With LDA, we obtain for ordered CdSe0.625Te0.375 [P3m1, #156] (remark: doubtful: it includes the strain energy of another functional's geometry) a formation energy of -0.44 eV per atom.
Calculations on K2NaRhH6 [P-3m1, #164] with MS1 yield an electron effective mass of 0.81 electron masses.
Calculations on ZrPtO4 [I41md, #109] with mBJ yield a computed smallest direct gap of 2.065 eV.
Calculations on KLaGeF6 [P3, #143] with r2SCAN yield a hole mass (harmonic mean over directions) of 2.736 m_e, a shear modulus (Hill average) of 22.99 GPa, a Young's modulus (Hill average) of 58.10 GPa, an elastic constant C11 of 73.65 GPa and an elastic constant C12 of 25.92 GPa.